a-SiO2 with a surface OH coverage of 4.1 per nm², NH3 adsorbed on a full inhibitor layer of (dimethylamino)trimethylsilane (bound by SiMe3(NMe2) + H* → SiC3H9* + C2H7N; 2.8 per nm²), 1.45 nm² surface unit cell / optB88-vdW//r²SCAN+rVV10 (remark: r2SCAN+rVV10 missed its lab check on layers' densities and losses; one patch of a glass that a learned potential made; the slab has a lower form) / molecular adsorption energy (negative if bound) -0.39 eV
bare W(110), tetrakis(ethylmethylamido)hafnium adsorbed on a full inhibitor layer of 3-hexyne (bound by hexyne → C6H9* + ½ H2; 3.4 per nm²), 1.48 nm² cell / optB88-vdW//r²SCAN+rVV10 (remark: not checked against measurements) / molecular adsorption energy (negative if bound) -1.06 eV
amorphous Al2O3 with 7.2 OH per nm², HfCl4 adsorbed on a full inhibitor layer of bis(dimethylamino)dimethylsilane (bound by SiMe2(NMe2)2 + H* → SiC4H12N* + C2H7N; 1.8 per nm²), 1.11 nm² cell / HSE06-D3(BJ)//r²SCAN+rVV10 (remark: not checked against measurements; includes a rearrangement of the surface; one patch of a glass that a learned potential made; the slab has a lower form) / molecular adsorption energy (negative if bound) -1.61 eV
pristine Ru(0001), tricarbonyl(2,3-dimethylbutadiene)ruthenium adsorbed on a full inhibitor layer of acetylacetone (enol) (bound by Hacac → C5H7O2* + ½ H2; 2.5 per nm²), less one molecule per cell,, 1.57 nm² surface unit cell / optB88-vdW//r²SCAN+rVV10 (remark: not checked against measurements; it binds more strongly between the inhibitors; the inhibitors move aside, over an unknown barrier) / molecular adsorption energy (negative if bound) -0.90 eV
amorphous Si3N4 with surface densities of 4.3 NH2 and 4.3 NH per nm², pyrrole adsorbed, 1.16 nm² surface unit cell / HSE06-D3(BJ)//r²SCAN+rVV10 (remark: not checked against measurements; one patch of a glass that a learned potential made; the slab has a lower form) / molecular adsorption energy (negative if bound) -0.86 eV
pristine Cu(111), tris(dimethylamino)(methyl)silane adsorbed, 0.88 nm² surface unit cell / r²SCAN+rVV10 / molecular adsorption energy (negative if bound) -1.00 eV